Computed values

crystal, case, theory, remark, mean bond length of Sr [Å], shortest bond of Sr [Å], effective coordination number of Sr, largest displacement of Sr from its ideal site [Å], mean bond length of Ti [Å], shortest bond of Ti [Å]
Sr3Ti2O7 in the Ruddlesden-Popper structure, "(001) film at -2% biaxial strain, space group Ccce", r²SCAN+rVV10, not checked against measurements, 2.668, 2.493, 9.7, 0.04, 1.933, 1.910